With DFT (r2SCAN), we obtain for a neutral Nb monovacancy in niobium nitride Nb4N3 (I4/mmm, no. 139) (the lowest of the inequivalent Nb sites, removed Nb referred to the pure element) (remark: not checked against measurements) an E_form of 1.65 eV.